Simulation summary

Within PBEsol, a 180° ferroelectric domain wall lying in the (31-40) plane of wurtzite AlN (at +2% biaxial strain transverse to the polar axis, IDB* domain wall, kink-to-kink distance 3½ cells, step carried by the kinks already present) (remark: not checked against measurements) is found to have a wall energy of 251.8 mJ/m², a barrier for the whole wall to move one step of 107.0 mJ/m² and a change in polarization across the wall of 247.8 μC/cm².
a 180° domain wall on the (010) plane of Pca2_1 Hf0.5Zr0.5O2 (with the tetragonal pattern kept and the polar layers in register, cations ordered in planes that alternate along c, at -1% biaxial strain across the polar axis) was studied in r2SCAN (remark: not checked against measurements), where its wall energy equals 380.7 mJ/m², its barrier for the whole wall to move one step (with oxygen staying in its cation tetrahedron) equals 35.4 mJ/m² and its change in polarization across the wall (with oxygen staying in its cation tetrahedron) equals 110.7 μC/cm².
Within HSE06 on r2SCAN+rVV10 geometries, a 180° ferroelectric domain wall lying in the (21-30) plane of wurtzite Al0.333Ga0.667N (IDB* model, kink interval 2½ cells, step mechanism: kink motion, random configurations: 1, sites: 216) (remark: not checked against measurements) is found to have a wall energy of 350 mJ/m².
Within HSE06 on r2SCAN+rVV10 geometries, the 180° domain wall on (11-20) in R3c LiTaO3 (the Y wall, at -3% biaxial strain across the polar axis) (remark: not checked against measurements) is found to have a wall energy of 86.2 mJ/m² and a barrier for the whole wall to move one step of 35.6 mJ/m².
a 180° ferroelectric domain wall lying in the (10-10) plane of wurtzite ZnO ((10-10) inversion domain boundary, IDB* structure, εxx = εyy = +5% with z ∥ c) was studied in r2SCAN (remark: not checked against measurements), where its wall energy equals 109.1 mJ/m², its barrier for the whole wall to move one step equals 92.0 mJ/m² and its change in polarization across the wall equals 125.0 μC/cm².
a 180° domain wall on the (010) plane of Pca2_1 Zr0.821Ce0.179O2 (tetragonal distortion of opposite sign in the two domains, polar layers at the same height, Pbca locally, 1 random configuration, cell size 168 sites) was studied in PBEsol on r2SCAN+rVV10 geometries (remark: not checked against measurements), where its wall energy equals -9 mJ/m² and its mean barrier for the wall to move one step, held flat (with oxygen crossing the cation plane) equals 271 mJ/m².
a 180° domain wall on the (010) plane of Pca2_1 ZrO2 (model with retained tetragonal pattern and half-cell polar-layer offset, -3% biaxial strain perpendicular to the polarization axis) was studied in PBEsol (remark: not checked against measurements), where its wall energy equals 296.2 mJ/m², its barrier for the whole wall to move one step (with oxygen staying in its cation tetrahedron) equals 21.0 mJ/m² and its change in polarization across the wall (with oxygen staying in its cation tetrahedron) equals 128.9 μC/cm².
Within HSE06 on r2SCAN+rVV10 geometries, a 180° ferroelectric domain wall lying in the (11-20) plane of wurtzite ZnS ((11-20) armchair IDB, εxx = εyy = -2% with z ∥ c) (remark: not checked against measurements) is found to have a wall energy of 188.9 mJ/m² and a barrier for the whole wall to move one step of 147.0 mJ/m².
a 180° domain wall on the (100) plane of Pca2_1 Zr0.75Hf0.25O2 (with the tetragonal pattern kept and the polar layers shifted by half a cell, cations ordered with one Hf in each 12-atom cell) was studied in PBEsol (remark: not checked against measurements; the cell's two walls may interact), where its wall energy equals 383.2 mJ/m² and its barrier for the whole wall to move one step (with oxygen staying in its cation tetrahedron) equals 12.9 mJ/m².
a 180° ferroelectric domain wall lying in the (11-20) plane of wurtzite Zn0.667Mg0.333O (a-plane (armchair) inversion domain boundary, one random occupation of 240 lattice sites) was studied in PBEsol on r2SCAN+rVV10 geometries (remark: not checked against measurements), where its wall energy equals 177 mJ/m² and its mean barrier for the wall to move one step, held flat equals 114 mJ/m².
a 180° ferroelectric domain wall lying in the (21-30) plane of wurtzite Ga0.935Sc0.065N (IDB* model, kink interval 2½ cells, step mechanism: kink motion, random configurations: 1, sites: 216) was studied in r2SCAN on r2SCAN+rVV10 geometries (remark: not checked against measurements), where its wall energy equals 319 mJ/m².
Within PBEsol, a 180° ferroelectric domain wall lying in the (10-10) plane of wurtzite MgTe ((10-10) inversion domain boundary, IDB* structure, εxx = εyy = -3% with z ∥ c) (remark: not checked against measurements) is found to have a wall energy of 81.1 mJ/m², a barrier for the whole wall to move one step of 196.2 mJ/m² and a change in polarization across the wall of 95.7 μC/cm².
Within PBEsol on r2SCAN+rVV10 geometries, a 180° ferroelectric domain wall lying in the (11-20) plane of wurtzite Ga0.683Sc0.317N (a-plane (armchair) inversion domain boundary, one random occupation of 240 lattice sites) (remark: not checked against measurements) is found to have a wall energy of 248 mJ/m² and a mean barrier for the wall to move one step, held flat of 169 mJ/m².
Within r2SCAN+rVV10, a 90° (011) domain wall with head-to-tail polarization in ferroelectric Pca2_1 HfO2 (a twin that exchanges b and c, by the operation (a,c,-b)) (remark: not checked against measurements) is found to have a wall energy of 638.1 mJ/m², a barrier for the whole wall to move one step (with oxygen staying in its cation tetrahedron) of 141.0 mJ/m², a field that removes the barrier for the whole wall to move at 0 K (with oxygen staying in its cation tetrahedron) of 15 MV/cm, a change in polarization across the wall (with oxygen staying in its cation tetrahedron) of 76.6 μC/cm² and an expansion across the wall of 6 pm.
Within LDA on r2SCAN+rVV10 geometries, the 180° domain wall on (11-20) in wurtzite Al0.583Sc0.417N (the armchair inversion boundary, one random arrangement of 240 sites) (remark: not checked against measurements) is found to have a wall energy of 173 mJ/m² and a mean barrier for the wall to move one step, held flat of 128 mJ/m².
Within r2SCAN+rVV10, a 180° ferroelectric domain wall lying in the (11-20) plane of wurtzite CuI (IDB with armchair geometry) (remark: not checked against measurements; a lower form on the path isn't counted) is found to have a wall energy of 17.6 mJ/m², a barrier for the whole wall to move one step of 61.0 mJ/m² and a field that removes the barrier for the whole wall to move at 0 K of 26 MV/cm.
the 180° domain wall on (11-20) in wurtzite Zn0.500Mg0.500O (the armchair inversion boundary, one random arrangement of 240 sites) was studied in r2SCAN on r2SCAN+rVV10 geometries (remark: not checked against measurements), where its wall energy equals 171 mJ/m² and its mean barrier for the wall to move one step, held flat equals 121 mJ/m².
Within r2SCAN+rVV10, a 180° ferroelectric domain wall lying in the (21-30) plane of wurtzite LiI (IDB*-type boundary kinked every 2½ cells, advancing by displacement of its kinks) (remark: not checked against measurements) is found to have a wall energy of 32 mJ/m², a barrier for the whole wall to move one step of 21.2 mJ/m², a field that removes the barrier for the whole wall to move at 0 K of 12 MV/cm and a change in polarization across the wall of 44.7 μC/cm².
Within r2SCAN+rVV10, the 180° domain wall on (10-10) in wurtzite SiC (the zigzag inversion boundary IDB*) (remark: not checked against measurements) is found to have a wall energy of 481.1 mJ/m², a barrier for the whole wall to move one step of 998.7 mJ/m², a field that removes the barrier for the whole wall to move at 0 K of 40 MV/cm and a change in polarization across the wall of 382.8 μC/cm².
Within LDA on r2SCAN+rVV10 geometries, the 180° domain wall on (21-30) in wurtzite MgSe (an IDB* with a kink every 2½ cells, whose step moves those kinks, at +3% biaxial strain across the polar axis) (remark: not checked against measurements) is found to have a wall energy of 67.2 mJ/m² and a barrier for the whole wall to move one step of 39.2 mJ/m².
the 180° domain wall on (10-10) in wurtzite AgI (the zigzag inversion boundary IDB*, at +3% biaxial strain across the polar axis) was studied in HSE06 on r2SCAN+rVV10 geometries (remark: not checked against measurements), where its wall energy equals 84.3 mJ/m² and its barrier for the whole wall to move one step equals 52.8 mJ/m².
Within r2SCAN on r2SCAN+rVV10 geometries, a 180° ferroelectric domain wall lying in the (10-10) plane of wurtzite Al0.583Mg0.278Ta0.139N (IDB* boundary (zigzag), random-alloy model with 216 sites, one configuration only) (remark: not checked against measurements; the walls aren't all flat) is found to have a wall energy of 175 mJ/m² and a mean barrier for the wall to move one step, held flat of 272 mJ/m².
Within r2SCAN+rVV10, a 180° ferroelectric domain wall lying in the (10-10) plane of wurtzite Al0.500Ga0.500N (IDB* boundary (zigzag), random-alloy model with 216 sites, one configuration only) (remark: not checked against measurements) is found to have a wall energy of 307 mJ/m² and a mean barrier for the wall to move one step, held flat of 554 mJ/m².
a 180° ferroelectric domain wall lying in the (11-20) plane of wurtzite BN (IDB with armchair geometry) was studied in PBEsol (remark: not checked against measurements), where its wall energy equals 941.9 mJ/m², its barrier for the whole wall to move one step equals 947.4 mJ/m² and its change in polarization across the wall equals 426.7 μC/cm².